Computed values

Task: estimate the GW (G0W0 from r²SCAN) result for CrBiF₆ (R3̄, No. 148).
Answer: distance between the two spins' conduction bottoms 0.65 eV